formula & space group & system & method & remark & result \\
\hline
Co3Ni3Cu10 & Cmmm, No. 65 & - & r2SCAN meta-GGA & doubtful & electronic density of states near the Fermi level (within about 0.4 eV) 0.676 states/eV per atom \\
ferrosoferric oxide (Fe3O4) & Amm2, No. 38 & beryllium-on-iron substitution (site 1 of 2), site fraction 1/18 & r2SCAN meta-GGA & - & substitution energy -2.0 eV \\
BiN9 & P-1 & neutral Bi vacancy, 40-atom cell & TASK & - & net spin magnetic moment per cell 2.998 μB; maximum spin magnetic moment on a single atom 0.371 μB \\
Nb3Si2 & P4/mbm & Gd substituting for Nb (4-fold site), 1 in 18 & HSE06 hybrid DFT & - & electronic density of states near the Fermi level (within about 0.4 eV) 0.420 states/eV per atom; degree of spin polarisation around EF 0.68 %; net spin magnetic moment per cell 7.112 μB; maximum spin magnetic moment on a single atom 7.097 μB \\
Co2PtNiCu4 & P3m1, No. 156 & (11-20) surface plane, 5.1 Å thick film & r2SCAN+rVV10 & - & net magnetization 0.5 μ_B/atom \\
ordered Ba0.5Sr0.5Al2 & F-43m, No. 216 & neutral aluminum vacancy, 24-atom cell, chemical potentials of the pure elements & DFT (PBEsol) & - & E_f 1.2 eV \\
Ti3Pt2NiGe3 & P3m1 & (11-20) surface, 8.2 Å film & N12-SX & - & calculated bandgap energy 0.3 eV \\
Ta2WB2 & P4/mbm, No. 127 & (1 0 0) surface plane, 12.1 Å thick film & vdW-DF3-opt1 & - & electronic density of states near the Fermi level (within about 0.2 eV) 0.480 states/eV per atom \\
LiSbS2 & R-3, No. 148 & neutral sulfur vacancy (6-fold site), 48-atom cell, chemical potentials of the pure elements & r2SCAN+D4 & - & E_f 1.8 eV \\
Li6CoO4 & P42/nmc & - & HISS & - & calculated largest energy gap near the Fermi level 5.131 eV; calculated energy gap between occupied and unoccupied states 5.131 eV; maximum spin magnetic moment on a single atom 2.591 μB \\
CuHgF5 & P-1, No. 2 & indium-on-mercury substitution, site fraction 1/4 & v2-sregTM & - & net spin magnetic moment per cell 1.002 μB; maximum spin magnetic moment on a single atom 1.053 μB \\
Al2B2P3As & P3m1, No. 156 & (11-20) surface plane, 3.5 Å thick film & HSE06 hybrid DFT & - & calculated bandgap energy 1.9 eV \\
Hf2MnRh & P4/mmm, No. 123 & neutral rhodium-on-manganese antisite, 32-atom cell, chemical potentials of the pure elements & DFT (PBEsol) & - & E_f -0.8 eV \\
L12-ordered Fe3Pt & - & (3 1 1) surface plane, 5.5 Å thick film & MEAM (force field) & - & surface energy 2.7 J/m^2 \\
Heusler Co2FeSi & - & bismuth-on-iron substitution, doped with 25% bismuth & mTASK & - & electronic density of states near the Fermi level (within about 0.4 eV) 0.215 states/eV per atom; degree of spin polarisation around EF 13.64 %; net spin magnetic moment per cell 20.94 μB; maximum spin magnetic moment on a single atom 3.283 μB \\
Fe6GaAl & P4/mmm & - & DFT (PBEsol) & - & ΔEf -0.2 eV atom⁻¹ \\
GdMn2Si2 & I4/mmm & (100) surface, 5.8 Å film & DFT (PBEsol) & - & avg. NN distance rNN 2.441 Å; vertical distance between the film's topmost and bottommost nuclei 3.841 Å; shortest interatomic distance 2.289 Å \\
full-Heusler VCo2Ga & - & (1 1 0) surface plane, 4.0 Å thick film & PBEsol+DMFT & - & max. long-lived d moment (PM state) 0.361 μB; max. instantaneous d moment 1.914 μB; m*/m_band 1.409 \\
Cs2TaBrCl3I2 & Fmm2, No. 42 & - & DFT (PBEsol) & - & B0 11 GPa \\
Ba4Bi2O & P21/m & neutral Ba vacancy (site 3 of 3), 28-atom cell & DFT (PBEsol) & doubtful: the moment doesn't fit the electron count, so bands are partly filled on this k-mesh & net spin magnetic moment per cell 0.637 μB; maximum spin magnetic moment on a single atom 0.116 μB \\
Ba3Sr2CaO6 & P-62m, No. 189 & - & optB88-vdW & - & directional harmonic mean hole mass ⟨1/mh*⟩⁻¹ 0.876 mₑ \\
ZrMoGe & Pnma & (001) surface, 8.3 Å film & vdW-DF2 & doubtful: it includes the strain energy of another functional's geometry & surface energy 1.7 J/m^2 \\
Pd7SnGe2 & I4/mmm, No. 139 & - & rev-vdW-DF2 & - & electronic density of states near the Fermi level (within about 0.2 eV) 0.364 states/eV per atom \\
hafnium trisulfide (HfS3) & P21/m, No. 11 & lutetium-on-hafnium substitution, site fraction 1/8 & r2SCAN+D3(BJ) & - & unit-cell parameter a 5.121 Å; b-axis length 3.601 Å; c-axis lattice parameter 9.030 Å; average distance from the impurity site to the 8 nearest atoms 2.722 Å; change in cell volume per atom 1.369 % \\